- wurtzite ZnO (space group P63mc), F on O's site next to a vacancy of Zn, charge 0, spin 1/2, about C1 symmetry, nucleus: O with 3 Zn at 1.89 Å, 3.53 Å from the atom with the most spin: r2SCAN on HSE06 geometries (remark: in a test radical the isotropic part was over 25% off the all-electron value) isotropic ¹⁷O hyperfine coupling a -10.2 MHz, axial ¹⁷O hyperfine coupling b (A∥ = a + 2b) -11.6 MHz
- InP (indium(III) phosphide), indium monovacancy, charge 0, spin 1/2, about Cs symmetry, nucleus: In with 3 P at 2.59 to 2.70 Å and 1 In at 3.09 Å, 3.65 Å from the atom with the most spin, mean of 2 alike: r2SCAN on HSE06 geometries (remark: a lower, rearranged state exists; the state is in doubt; the isotropic part lacks core polarization; in a test radical the isotropic part was over 25% off the all-electron value) isotropic ¹¹⁵In hyperfine coupling a 512 MHz, axial ¹¹⁵In hyperfine coupling b (A∥ = a + 2b) 21.7 MHz
- gaseous Ru(C6H6)(C4H6), name: (benzene)(butadiene)ruthenium: ωB97M-V//ωB97X-D3(BJ) (remark: the ion is at best metastable) C 2p share of the extra electron's orbital in the relaxed anion 74 %, Ru 4d share of the extra electron's orbital in the relaxed anion 14 %, share of the extra electron's orbital in the relaxed anion that lies outside the free atoms' occupied shells 6 %, root-mean-square radius of the extra electron's orbital in the relaxed anion 2.3 Å
- quartz (silicon dioxide) (space group P3221, #154), substitutional nitrogen on the oxygen site paired with substitutional aluminum on the silicon site, charge +1, spin 1/2, about C1 symmetry, nucleus: Si with 4 O at 1.59 to 1.65 Å, 4.19 Å from the atom with the most spin: r2SCAN on HSE06 geometries (remark: the isotropic part lacks core polarization) isotropic ²⁹Si hyperfine coupling a -5.73 MHz, axial ²⁹Si hyperfine coupling b (A∥ = a + 2b) -0.68 MHz
- AlN(10-10), with one OH on each top Al and one H on each top N, reaction O-H* + HfCl4 → O-HfCl3* + HCl (first ligand exchange), 0.93 nm² cell: ωB97M-V//r2SCAN+rVV10 (remark: r2SCAN+rVV10 missed its lab check on barriers; a lower path may exist) activation barrier (from the adsorbed state) 1.46 eV, transition-state energy (relative to the separated reactants) -1.14 eV
- GaN (gallium(III) nitride), nitrogen monovacancy paired with substitutional iron on the gallium site, charge 0, spin 2, about Cs symmetry, nucleus: N with 3 Ga at 1.92 to 1.95 Å and 1 Fe at 1.99 Å, 1.99 Å from the atom with the most spin: DD-PBE0 on HSE06 geometries isotropic ¹⁴N hyperfine coupling a 2.85 MHz, axial ¹⁴N hyperfine coupling b (A∥ = a + 2b) 0.50 MHz, quadrupole coupling eQVzz/h of ¹⁴N -0.95 MHz, net spin on the atom (in its Voronoi cell) 0.093 electrons
- a-InGaZnO4 cooled at a rate of 3 × 10¹² K/s, O atom (bonded to 1 In and 2 Ga; to 2 In and 1 Ga without the defect; 1.63 Å from the defect) at interstitial H (charge -1; as a hydroxyl; nearest metals Ga at 2.2 Å, In at 2.5 Å, Zn at 2.6 Å, Ga at 2.7 Å and Ga at 2.8 Å): LAK on r2SCAN geometries (remark: such values missed their lab check; a learned potential made the glass; it may ionize in a larger cell; metals trap two of the electrons, and in HSE06 such forms are almost never as stable as charge +1; includes a lasting rearrangement of the glass) quadrupole coupling C_Q of ¹⁷O -3.73 MHz
- 4H-silicon carbide, substitutional scandium on the carbon site, Wyckoff 2b site, 4-fold coordinated by Si, mean neighbour distance 1.88 Å: HSE06 distance from the Sc atom to its nearest neighbour, Si (charge 0) 2.21 Å, displacement of the Sc atom from the lattice site (charge 0) 1.45 Å, distance from the Sc atom to its nearest neighbour, C (charge -1) 2.28 Å, displacement of the Sc atom from the lattice site (charge -1) 1.38 Å
- aqueous acid–base equilibrium [ZrF2(OH)2(H2O)2] ⇌ H⁺ + [ZrF2(OH)3(H2O)]⁻: ωB97M-V/SMD//B3LYP-D4 with 12 explicit outer waters (remark: this method missed its lab check; the method's mean absolute error on like measurements is 1.6 log units) pKa at 25 °C 6.1, standard Gibbs energy of reaction at 25 °C 34.9 kJ/mol
- the reaction CH2CHCHCH2O* → CH2CHCHCHO* + H* on Ru(0001): rev-vdW-DF2 C-H distance in the transition state (breaking bond) 1.60 Å, magnitude of the transition state's imaginary frequency (rigid slab) 708 cm-1, net Bader charge on the adsorbate in the transition state -0.68 e, zero-point correction to the forward barrier -0.19 eV
- the gas-phase dissociative electron attachment e⁻ + Mo(O)HCl → MoOCl⁻ + H: r2SCAN-D4//ωB97X-D3(BJ) (remark: not checked against measurements; a ground state's spin is unsure) thermochemical threshold energy at 0 K 1.61 eV
- a-Si3N4 surface bearing 4.3 NH2 groups and 4.3 NH groups per nm², reaction [C5H7O2]* + TiCl4 → Cl* + [C5H7O2]TiCl3 at a full inhibitor layer of acetylacetone (enol) (bound by Hacac + NH2* → C5H7O2* + NH3; 3.4 per nm²), less one molecule per cell,, supercell area 1.16 nm², p_gas = 10 Pa: transition-state theory on r2SCAN+rVV10 (remark: not checked against measurements; its edge-sharing tetrahedra may be unusually reactive; one patch of a glass that a learned potential made; the slab has a lower form; with estimated vibrations) log10 of the prefactor of the reaction from the adsorbed state in s⁻¹ (250 °C) 13.1, log10 of the rate constant of the reaction from the adsorbed state in s⁻¹ (250 °C) -13.9
- NiAl (space group Pm-3m), Mn on Al's site: r2SCAN Bader charge of Mn 0.60 e, magnetic moment of Mn 3.66 μB, relaxation volume 1.1 Å³, shortest Mn-Ni distance 2.51 Å, shortest Mn-Al distance 2.84 Å
- amorphous In-Ga-Zn oxide (In:Ga:Zn = 5:1:6), In atom (neighbours O at 2.09, 2.14, 2.19, 2.22, 2.23 and 2.25 Å; nearest metal Zn at 3.00 Å; 5.55 Å from the defect) at an O vacancy (charge +1; the missing O was bonded to 2 In and 2 Zn; nearest metals Zn at 2.0 Å, In at 2.0 Å, In at 2.1 Å, Zn at 2.2 Å and Zn at 3.1 Å): LAK on r2SCAN geometries (remark: a learned potential made the glass; it may ionize in a larger cell; this form is never the stable one in HSE06) net s spin on the atom (in its PAW sphere) 0.002 electrons, net p spin on the atom (in its PAW sphere) 0.001 electrons, net d spin on the atom (in its PAW sphere) 0.000 electrons
- N on O's site in amorphous In-Ga-Zn oxide (In:Ga:Zn = 4:1:1), charge 0, with N bonded to In at 2.08 Å, In at 2.21 Å, In at 2.22 Å: r2SCAN (remark: a learned potential made the glass) Bader charge of that N -1.11 e
- short-circuited capacitor of tetragonal P4mm PbTiO3(001) with VN(001) electrodes, 17 cation planes thick, ending in TiO2, rock-salt VN strained to fit the film, abrupt single-domain model: PBEsol on r2SCAN+rVV10 geometries (remark: the same calculation in r2SCAN+rVV10 missed its lab check; the electrode is strained by up to 5.3%; sensitive to the k-mesh; carriers spilled into the film in r2SCAN+rVV10, so barriers and fields reflect a pinned band edge, not the interface; includes any change in the interface's bonding) change in the electron barrier on polarization switching (pointing away from the electrode minus toward it) 0.51 eV